crystal; symmetry; theory; E_mix (ref. ScPO4 and ScAsO4, both I41/amd) [meV atom⁻¹]
Sc2AsPO8; I-4m2; PBE; 5.258